[r2SCANh, of the electrons alone, at long wavelengths] Ge7Si [P-43m, #215]: birefringence Δn = 0.000, RI = 3.795
[HSE06] Na2Hf3O6(O2) [C2/m, #12]: formation energy = -2.8 eV/atom
[PBEsol] CoNi2Si6 [C2/c, #15]: volume per atom = 13 Å^3/atom
[r²SCAN] BaSeF [C2/m, #12]: ΔR between polarizations at 633 nm = 13 points, imaginary part of the interband dielectric function averaged over 800–2500 nm = 1.0, average 700–1350 nm optical absorption per particle volume for a small spherical nanoparticle in water = 26.2 μm² per μm³, average 400–700 nm optical absorption per particle volume for a small spherical nanoparticle in water = 2.6 μm² per μm³